Simulation summary

ωB97X-D3(BJ) run on saddle point on the gas-phase oxygen-transfer path from Pt(CH2CHCH2)2 + N2O to PtO(CH2CHCH2)2 + N2, via the spin-singlet route finished: interatomic distance R(N-O) of the cleaving bond = 1.69 Å, Mayer bond order of the breaking N–O bond = 0.46, length of the developing platinum–oxygen bond = 2.20 Å, Mayer's bond order for the nascent platinum-oxygen bond = 0.55